When the (110) surface of BeInSiN3 (space group Cc) is calculated with DFT-r2SCAN (remark: may be polar), the surface energy per unit area is 1.98 J/m^2.
We ran DFT-r2SCAN on Zr4GeN2 (023) (space group Cmcm) and found that its surface energy per unit area is 1.87 J/m^2.
We ran DFT-r2SCAN on TiPd4Zn3 (100) (space group P2_1) and found that its surface energy per unit area is 1.39 J/m^2.
When Cr3Si-type Nb3Sb (210) is calculated with DFT-r2SCAN, the surface energy per unit area is 2.16 J/m^2.
We ran DFT-r2SCAN on Pb7PtTi16O40 (001) (space group Amm2) and found that its surface energy per unit area is 0.46 J/m^2.
When AlTaN2 (0001) (space group P3m1) is calculated with DFT-r2SCAN, the surface energy per unit area is 1.67 J/m^2.
We ran DFT-r2SCAN on Sc2GaTe (001) (space group I4_1/amd) and found that its surface energy per unit area is 0.17 J/m^2.
We ran DFT-r2SCAN on the (110) surface of HgCdNb2O7 (space group Ima2) and found that its surface energy per unit area is 1.56 J/m^2.
We ran r²SCAN+D4 on a (010) slab of (C16H17ONSe)(C16H17O2N) (space group P1) and found that its surface energy per unit area is 0.09 J/m^2.
We ran DFT-r2SCAN on Sr4Be4Ge19 (411) (space group I-43m) (remark: may be polar) and found that its surface energy per unit area is 1.00 J/m^2.
When Co3Sn7 (211) (space group Im-3m) (spin-unpolarized) is calculated with DFT-r2SCAN, the surface energy per unit area is 0.60 J/m^2.
We ran r²SCAN+U+rVV10 on Ni3(HNO3)2(NO3)6 (100) (space group P2_1/c) and found that its surface energy per unit area is 0.09 J/m^2.
When the (0001) surface of Y3CuSiSe7 (space group P63) is calculated with DFT-r2SCAN (remark: may be polar), the surface energy per unit area is 0.68 J/m^2.
When CrAl2C2 (210) (space group C2) is calculated with DFT-r2SCAN, the surface energy per unit area is 1.67 J/m^2.
When Tl2GeO3 (100) (space group P-1) is calculated with DFT-r2SCAN, the surface energy per unit area is 0.23 J/m^2.
We ran DFT-r2SCAN on the (001) surface of Sc5ZrC4 (space group C2/m) and found that its surface energy per unit area is 1.42 J/m^2.
When YHf2VO8 (001) (space group I-42m) is calculated with DFT-r2SCAN, the surface energy per unit area is 0.94 J/m^2.
We ran DFT-r2SCAN on the (114) surface of V4Mo3Tc (space group I4/mmm) and found that its surface energy per unit area is 3.00 J/m^2.
When Ba2GaSnTaON2 (001) (space group P4/nmm) is calculated with DFT-r2SCAN, the surface energy per unit area is 0.34 J/m^2.
We ran r²SCAN+rVV10 on PdHg2 (010) (space group Cmmm) and found that its surface energy per unit area is 0.71 J/m^2.
When Be8BCl3F16 (110) (space group Pmm2) is calculated with DFT-r2SCAN, the surface energy per unit area is 0.34 J/m^2.
When Ba7Nb2O12 (10-11) (space group R32) is calculated with DFT-r2SCAN, the surface energy per unit area is 0.77 J/m^2.
We ran DFT-r2SCAN on ZnAl2SiN4 (102) (space group I-42m) and found that its surface energy per unit area is 2.47 J/m^2.
When the (100) surface of Si3O3(PO4)2 (space group P1) is calculated with r²SCAN+rVV10 (remark: may be polar), the surface energy per unit area is 1.62 J/m^2.
We ran DFT-r2SCAN on the (10-11) surface of CdZnO2 (space group R-3m) and found that its surface energy per unit area is 1.05 J/m^2.
When a (011) slab of copper(II) chromate (CuCrO4) (space group Cmcm) is calculated with r²SCAN+U, the surface energy per unit area is 0.56 J/m^2.
When Co2NiPt3 (112) (space group Cmmm) is calculated with DFT-r2SCAN, the surface energy per unit area is 2.08 J/m^2.
When Sc8Ag4Ga3Sn (101) (space group P4/mmm) is calculated with DFT-r2SCAN, the surface energy per unit area is 1.23 J/m^2.
We ran DFT-r2SCAN on TiNbN2 (101) (space group C2/m) and found that its surface energy per unit area is 1.46 J/m^2.
When the (102) surface of MgBeSe2 (space group I-42d) is calculated with r²SCAN+rVV10, the surface energy per unit area is 0.62 J/m^2.
When the (13-41) surface of Ti6TaRu7 (space group R-3) is calculated with DFT-r2SCAN, the surface energy per unit area is 3.05 J/m^2.
We ran r²SCAN+rVV10 on a (1-11) slab of zirconium dibromide (ZrBr2) (space group P-1) and found that its surface energy per unit area is 0.28 J/m^2.